compound & case & method & remark & Zr 3d5/2 BE shift from the substrate signal [eV] \\
\hline
bare monoclinic ZrO2(-111) & surface Zr atom (bonded to 5 O, and to Cl of the adsorbate; 1.0 Å below the adsorbate-free surface's top heavy atom; one of 2 alike) beside the adsorbed product of the step SiCl3* → SiCl2* + Cl* (earlier: Si2Cl6 dissociates at its bond to SiCl3; SiCl3 = trichlorosilyl), coverage 0.75 per nm² & HSE06 ΔSCF on r²SCAN+rVV10 geometries & its lab check passed, but had no case like this; the product may have lower forms; less sure for a transition metal in a compound & 0.32 \\